DFT results

## Au₉Ti (010) surface [C2/m, no. 12], 4.0 Å film
r2SCAN results
work function: 4.9 eV

## CdCa₂As₂ [Cmc2₁, no. 36]
HSE06 results
energy of formation: -1.1 eV/atom

## NiRu₃Zr₂Si₃ [Amm2, no. 38]
r2SCAN results
bulk modulus: 206 GPa

## Sr₃SSe₂ (010) surface [Immm, no. 71], 9.2 Å film
HSE06 results
surface energy: 0.4 J/m2

## TaVO₄ (010) surface [P2₁/c, no. 14], 7.0 Å film
PBEsol results
net moment: 0.3 μB/atom

## Mn₂FeV₃Ge₂N₂ [Fmm2, no. 42]
PBEsol results
remark: doubtful
energy of formation: -0.6 eV/atom

## Al₈ZrB₁₈ [R3̄m, no. 166], far pair
MACE-MPA-0 (machine-learned potential) results
interaction energy of the pair (negative for attraction): 0.163 eV

## WMo8Pt3 [P2/m]
r2SCAN+SOC results
density of states within about 0.4 eV of the Fermi level: 0.797 states/eV per atom